First-principles data

- monoclinic Cu4In7La3 [#12]: DFT-r2SCAN intraband plasma frequency 3.21 eV, root mean square (RMS) electron velocity on the Fermi surface 4.51 ×10⁵ m/s, ρ_0λ product 23.0 ×10⁻¹⁶ Ω m², minimum unscreened plasma frequency 2.49 eV, ħω_p (max) 3.70 eV, product of bulk resistivity and mean free path (ρ_0λ) along the optimal axis 16.7 ×10⁻¹⁶ Ω m²